formula	symmetry	theory	onset of direct absorption at 1 per μm [eV]	calculated onset above band gap [eV]	onset of direct absorption at 10 per μm [eV]	direct absorption at 589 nm [per μm]	efficiency of an ideal solar cell 0.5 μm thick by direct absorption [%]
hexagonal Ba1 O3 Pd1	P63/mmc	r²SCAN shifted to the HSE06 gap	3.83	0.67	3.93	0.00	0.4